Calculated properties

## CH₃OH* → CH₃O* + H* on Mo(110), 1.1 C6H5CH3 per nm² precoverage, A = 1.75 nm²
rev-vdW-DF2 results
transition-state O–H bond length for the bond being broken: 1.19 Å
modulus of the imaginary harmonic frequency of the transition structure on a rigid slab: 1124 1/cm
transition-state net Bader charge of the adsorbate: -0.39 e
ZPVE correction to the forward barrier height: -0.18 eV

## amorphous Ga-Zn oxide (Ga:Zn = 1:2), Ga atom (neighbours O at 1.87, 1.89 and 1.91 Å; H at 1.52 Å; nearest metal Zn at 2.87 Å; 1.52 Å from the defect) at interstitial H (charge -1; as H on metal; nearest metals Ga at 1.5 Å, Ga at 2.6 Å, Zn at 2.9 Å, Zn at 3.0 Å and Ga at 3.1 Å)
LAK on r²SCAN geometries results
remark: such values missed their lab check; a learned potential made the glass; usually not the lowest form at this charge; includes a lasting rearrangement of the glass
⁷¹Ga NMR quadrupolar coupling parameter C_Q: -30.6 MHz
electric-field-gradient (EFG) asymmetry η: 0.66

## polar Pca2₁ Hf₀.₅Zr₀.₅O₂ with cation-site fractions of 6.25% Ga and 6.25% P, zero external stress, one Hf₁₄Zr₁₄Ga₂P₂O₆₄ SQS supercell, one domain, index 1 for the long axis and 3 for the polar axis, pointing along P relative to fluorite
r²SCAN+rVV10 results
remark: not checked against measurements; functionals disagree widely
d33: 0.3 pm/V
clamped-film piezoelectric coefficient d33,f along c: -2.30 pm/V

## surface reaction CHCHCHCHCO* + O* ⟶ CCHCHCHCO* + OH* on the Pt(111) slab
RPBE//rev-vdW-DF2 results
remark: not checked against measurements
ΔrE for separately adsorbed species: -0.09 eV

## α-cristobalite SiO₂(101) with a single-silanol density of 4.9 nm⁻², reaction O-GaCl2* + H2O → O-GaCl(OH)* + HCl (co-reactant's ligand exchange; following O-H* + GaCl3 → O-GaCl2* + HCl; the grafted Ga is bonded to one O and one OH of the surface), simulation cell of area 1.63 nm²
r²SCAN+rVV10 results
highest occupied level of the slab relative to the vacuum level after the reaction and removal of any gaseous product: -8.04 eV
post-reaction slab LUMO (vs. vacuum, any volatile product removed): -1.85 eV
change in outward dipole moment per cell from the pre-reaction to the post-reaction surface (any gaseous product removed): 0.31 e Å

## HfZrO4 in Pc, Sc on Hf's site next to Y on Zr's site, polar orthorhombic phase, Hf and Zr in alternate (001) planes, charge -1, spin 1/2, about C1 symmetry, nucleus: Hf with 7 O at 2.04 to 2.22 Å, 2.17 Å from the atom with the most spin
PBEsol on HSE06 geometries results
remark: this charge is never the stable one
Voronoi spin population of the atom: -0.011 electrons

## AlSb (aluminium antimonide) in F-43m, Be_Al at the Al core of the 30° Shockley partial dislocation, Burgers vector 1/6⟨112⟩, line along ⟨110⟩, glide plane (111), core structure: glide set, with its core atoms paired along the line, one defect per 17.5 Å of line
HSE06 on r²SCAN geometries results
remark: the same calculation in r2SCAN missed its lab check in Si; only the best place tried, as it's hardly bound or is repelled; includes the potential of a charged line, which depends on the cell
Eb to the dislocation (q = -1, Eb > 0 attractive): -0.10 eV

## the aqueous half-reaction [MoO3F(H2O)]⁻ + H2O + H⁺ + e⁻ ⇌ [MoOF(OH)3(H2O)]⁻
LC-ωPBE-D3(BJ)/SMD//B3LYP-D4 with no outer waters results
remark: the same calculation in ωB97M-V/SMD missed its lab check; the method's mean absolute error on like measurements is 0.44 V
E°_red (vs. SHE): 0.16 V